{"formula": "Fm-3m LiBr(100) on Cmc21 Bi2SiO5(100)", "xc": "r2SCAN+rVV10 with HSE06 band edges", "valence band offset ΔEv (positive if lower in Bi2SiO5) [eV]": 0.740, "conduction band offset ΔEc (positive if lower in Bi2SiO5) [eV]": 3.14}
{"formula": "Ir (100) [Fm-3m]/BaSrTi2O6 (110) [I4mm] [perovskite (100)] interface", "xc": "r2SCAN+rVV10", "shortest distance across the interface [Å]": 2.04, "interface dipole barrier [eV]": 1.17}
{"formula": "Ag (100) [Fm-3m]/TiN (100) [Fm-3m] interface", "xc": "r2SCAN+rVV10", "ideal work of separation [J m⁻²]": 1.59, "shortest distance across the interface [Å]": 2.37, "work function of Ag minus that of TiN [eV]": 1.42}
{"formula": "β-(Al0.125Ga0.875)2O3–β-Al1.25In0.25Ga0.5O3 heterointerface, (−201) orientation, at the in-plane lattice constant of β-Ga2O3", "xc": "a dielectric-dependent hybrid with spin–orbit coupling", "conduction band offset ΔEc (positive if lower in β-(Al0.125Ga0.875)2O3) [eV]": 0.617, "theoretical band gap of β-(Al0.125Ga0.875)2O3 [eV]": 5.25, "theoretical band gap of β-Al1.25In0.25Ga0.5O3 [eV]": 5.96}